First-principles data

1. amorphous In-Zn oxide (In:Zn = 1:2), In atom (neighbours O at 2.04, 2.06, 2.10, 2.20 and 2.47 Å; nearest metal Zn at 3.18 Å), defect-free, quenched sample 4: HSE06 ΔSCF on r2SCAN geometries (remark: not checked against measurements; a learned potential made the glass) In 3d core-level binding energy shift relative to the In average in the defect-free film 0.14 eV
2. a-In–Ga–Zn–O with cation ratio In:Ga:Zn = 10:1:1, In atom (neighbours O at 2.17, 2.20, 2.21, 2.29 and 2.31 Å; H at 1.81 Å; nearest metal In at 3.36 Å; 1.81 Å from the defect) at interstitial H (charge -1; as H on metal; nearest metals In at 1.8 Å, In at 2.6 Å, In at 2.9 Å, In at 3.0 Å and In at 3.1 Å): LAK ΔSCF on r2SCAN geometries (remark: not checked against measurements; a learned potential made the glass; the structure isn't a minimum in HSE06; usually not the lowest form at this charge; without the cell's charged background, about 0.2 eV higher per unit of positive charge) In 3d core-level binding energy shift relative to the In average in the defect-free film -0.42 eV